Calculated properties

Compound & Theory & Remark & E_form (ref. CH4(g), NH3(g), H2(g)) [eV] \\
\hline
CH2NCH on the Al/Co-terminated (110) surface of CoAl & RPBE//rev-vdW-DF2 & the same calculation in rev-vdW-DF2 missed its lab check & 3.48 \\